an extra Al atom in hydrogenated amorphous silicon carbonitride (SiCN:H) with 21% H, charge +2, Fermi level at mid-gap, mean over cells' lowest sites
functional: DD-PBE0 on r2SCAN geometries
remark: not checked against measurements; the glass is a bond-switching model; the guest binds to a flaw of the glass in some cells; charge or spin leaves the guest in some cells; the glass settled further in some cells
E$_{sol}$ (ref. free Al atom): -3.56 eV

Ir (space group Fm$\bar{3}$m), $\mathrm{N_{i}}$, ground-state site, N–Ir coordination number 4, nitrogen uptake from NH$_{3}$ with H$_{2}$ evolution
functional: PBEsol on rescaled r2SCAN geometries
remark: the same calculation in r2SCAN missed its lab check on heats of solution
solution energy E$_{sol}$ excluding zero-point energy: 4.08 eV
solution energy with zero-point vibrational energy (ZPVE) evaluated at the r2SCAN level: 3.71 eV

RuAl (space group Pm-3m), Mo on Al's site, rich limits set by the pure elements or spontaneous vacancies, ignoring other compounds
functional: DFT-r2SCAN
remark: not checked against measurements
heat of solution of bulk molybdenum at the Ru-rich limit: -0.85 eV
heat of solution of bulk molybdenum at the Al-rich limit: 0.57 eV

an extra Ta atom in amorphous Ti42C17N41, relaxed from the largest voids, mean over sites
functional: PBEsol on r2SCAN geometries
remark: not checked against measurements; a learned potential made the glass
solution energy with bulk tantalum as the reference state: -0.83 eV

CuAl$_{2}$ (space group I4/mcm), $\mathrm{Mo_{Al}}$
functional: PBEsol on r2SCAN geometries
remark: not checked against measurements
heat of solution of molybdenum (references: bulk Mo and bulk Al): 0.87 eV

Al$_{3}$Sc (space group Pm$\bar{3}$m), $\mathrm{O_{i}}$, O absorbed from O$_{2}$ gas into its preferred site, coordinated to 3 Al and 1 Sc
functional: DFT-r2SCAN
remark: not checked against measurements
solution energy E$_{sol}$ excluding zero-point energy: -3.07 eV
ZPE-corrected solution energy: -3.03 eV

extra Al atom in OSG (SiCOH) in which one quarter of the bridges are CH$_{2}$, in charge state +2, E$_{F}$ = (E$_{VBM}$ + E$_{CBM}$)/2, averaged over the most favourable site per cell
functional: DD-PBE0 on r2SCAN geometries
remark: not checked against measurements; the glass is a bond-switching model
E$_{sol}$ (ref. free Al atom): 0.06 eV

TiSi$_{2}$ (space group Fddd), $\mathrm{B_{i}}$, lowest-energy site, B coordinated by 4 Si and 2 Ti, B from B$_{2}$H$_{6}$ with H$_{2}$ as by-product
functional: r2SCAN+rVV10 on rescaled r2SCAN geometries
remark: not checked against measurements
solution energy E$_{sol}$ excluding zero-point energy: 0.65 eV
solution energy with zero-point vibrational energy (ZPVE) evaluated at the r2SCAN level: 0.31 eV